Q: What does HSE06 give for a neutral Au vacancy (6-fold site) in Au5AgGa2 (space group I4/mcm) (32-atom cell)?
A: The density of states within about 0.4 eV of the Fermi level is 0.220 states/eV per atom.

Task: estimate the r²SCAN result for ZrPtNi2Pd2 (space group #44).
Answer: density of states within about 0.4 eV of the Fermi level 0.857 states/eV per atom, shear modulus (Hill average) 82.74 GPa, Young's modulus (Hill average) 218.9 GPa, Poisson's ratio (Hill average) 0.323, longitudinal speed of sound in a polycrystal 5.173 km/s and transverse speed of sound in a polycrystal 2.646 km/s

Task: estimate the r²SCAN+rVV10 result for 1T-platinum diselenide (space group #164).
Answer: density of states within about 0.4 eV of the Fermi level 0.221 states/eV per atom

Q: What does rev-vdW-DF2 give for Sc2Pd3Al (space group #164)?
A: The density of states within about 0.4 eV of the Fermi level is 0.579 states/eV per atom.

Q: What does HSE06 give for Zn substituting for Pt (Zn(Pt)) (11-fold site) in diplatinum silicide (Pt2Si) (space group #157) (1 in 18)?
A: The density of states within about 0.4 eV of the Fermi level is 0.110 states/eV per atom.

Task: estimate the HSE06 result for Si substituting for C (Si(C)) in TiTaC2 (space group #141) (1 in 16).
Answer: density of states within about 0.4 eV of the Fermi level 0.232 states/eV per atom

Task: estimate the SOGGA result for Co substituting for Ni (Co(Ni)) in D019 Ni3In (1 in 18).
Answer: density of states within about 0.4 eV of the Fermi level 1.159 states/eV per atom, spin polarisation near the Fermi level -26.19 %, net spin moment of the cell 4.241 μB and largest spin moment on one atom 1.397 μB

Task: estimate the r²SCAN result for γ-molybdenum monocarbide.
Answer: density of states within about 0.4 eV of the Fermi level 0.215 states/eV per atom

Task: estimate the r²SCAN result for Fe substituting for Mn in Mn2ZnGa (space group Fm-3m) (1 in 16).
Answer: density of states within about 0.4 eV of the Fermi level 0.467 states/eV per atom, spin polarisation near the Fermi level -35.00 %, net spin moment of the cell 56.53 μB and largest spin moment on one atom 3.749 μB

Task: estimate the r²SCAN result for a neutral V vacancy (next to 1 Ti and 7 V) in TiV7 (space group R-3m) (32-atom cell).
Answer: density of states within about 0.4 eV of the Fermi level 1.464 states/eV per atom

Task: estimate the HSE12s result for Sr5Al5Sn (space group #187) (remark: doubtful).
Answer: density of states within about 0.4 eV of the Fermi level 0.326 states/eV per atom

Task: estimate the HSE12 result for a neutral vacancy on the As sublattice (V(As)) (5-fold site) in HfZrGe2As2 (space group #99) (24-atom cell).
Answer: density of states within about 0.4 eV of the Fermi level 0.280 states/eV per atom

Task: estimate the HSE06 result for Sc6PtCu5 (space group Cmmm).
Answer: density of states within about 0.4 eV of the Fermi level 0.519 states/eV per atom

Task: estimate the WC result for CrPt6In (space group P4/mmm).
Answer: density of states within about 0.4 eV of the Fermi level 0.929 states/eV per atom, spin polarisation near the Fermi level 42.95 % and largest spin moment on one atom 2.729 μB

Q: What does r²SCAN give for Rh2Al3 (space group #164)?
A: The density of states within about 0.4 eV of the Fermi level is 0.477 states/eV per atom.

Q: What does r²SCAN give for Br substituting for S (Br(S)) in PdBiS (space group #198) (1 in 8)?
A: The density of states within about 0.4 eV of the Fermi level is 0.319 states/eV per atom.

Q: What does HSEsol give for Ge substituting for Si (Ge(Si)) (next to 3 Fe) in Zr3FeSi3 (space group #12) (1 in 18)?
A: The density of states within about 0.4 eV of the Fermi level is 0.315 states/eV per atom.

Q: What does r²SCAN+D3(BJ)-ATM give for Hf6BGe2 (space group #157)?
A: The density of states within about 0.4 eV of the Fermi level is 0.578 states/eV per atom.

Task: estimate the optPBE-vdW result for a neutral vacancy on the O sublattice (V(O)) (site 3 of 3) in La3InO3 (space group #12) (28-atom cell) (remark: doubtful).
Answer: density of states within about 0.4 eV of the Fermi level 0.370 states/eV per atom

Task: estimate the r²SCAN+rVV10 result for a neutral vacancy on the Ni sublattice (V(Ni)) in Ni2Cu7 (space group #162) (27-atom cell).
Answer: density of states within about 0.4 eV of the Fermi level 0.510 states/eV per atom

Task: estimate the r²SCAN result for SnGe7 (space group #6).
Answer: density of states within about 0.4 eV of the Fermi level 0.043 states/eV per atom

Task: estimate the PBEsol result for LaCdGa2Al4 (space group P4/mmm).
Answer: density of states within about 0.4 eV of the Fermi level 0.370 states/eV per atom, shear modulus (Hill average) 36.89 GPa, Young's modulus (Hill average) 94.51 GPa, elastic constant C11 101.8 GPa, elastic constant C12 50.81 GPa and elastic constant C13 53.10 GPa

Task: estimate the N12 result for Sn substituting for In (Sn(In)) (site 1 of 3) in Sr5In3 (space group #69) (1 in 12).
Answer: density of states within about 0.4 eV of the Fermi level 1.007 states/eV per atom

Task: estimate the optB88-vdW result for Rh substituting for Zr (Rh(Zr)) in dizirconium silicide (Zr2Si) (space group #140) (1 in 16).
Answer: density of states within about 0.4 eV of the Fermi level 0.649 states/eV per atom

Task: estimate the HSE06 result for a neutral vacancy on the Y sublattice (V(Y)) in YHfNi2Al4 (space group #38) (32-atom cell).
Answer: density of states within about 0.4 eV of the Fermi level 0.340 states/eV per atom

Q: What does HSE06 give for Cu5Sn (space group #216)?
A: The density of states within about 0.4 eV of the Fermi level is 0.327 states/eV per atom.

Task: estimate the r²SCAN+SOC result for Si substituting for Al (Si(Al)) (next to 6 Al, 2 Cu and 4 W) in W2RuCuAl4 (space group #25) (1 in 16).
Answer: density of states within about 0.4 eV of the Fermi level 0.450 states/eV per atom

Task: estimate the LDA result for O substituting for N (site 3 of 5) in Hf3Nb4C2N5 (space group P1) (1 in 10) (remark: doubtful: the cells may differ in a second way, such as a distortion that only some of them made, so their differences needn't come from the stated change).
Answer: density of states within about 0.4 eV of the Fermi level 0.300 states/eV per atom

Q: What does PBEsol give for Pd6InSb (space group #139)?
A: The density of states within about 0.4 eV of the Fermi level is 0.519 states/eV per atom and the highest zone-centre vibration of the computed cell is 189.2 cm⁻¹.

Q: What does r²SCAN give for NbMoPt2Al4 (space group #25)?
A: The density of states within about 0.4 eV of the Fermi level is 0.608 states/eV per atom.

Q: What does r²SCAN+D3(BJ)-ATM give for In substituting for Sb in Sc6Sb2P (space group P-62m) (8.33% In)?
A: The density of states within about 0.4 eV of the Fermi level is 1.059 states/eV per atom.

Task: estimate the PBEsol result for a neutral vacancy on the Mo sublattice (v(Mo)) (next to 4 Mo and 4 V) in V2Mo3 (space group #166) (35-atom cell).
Answer: density of states within about 0.4 eV of the Fermi level 0.773 states/eV per atom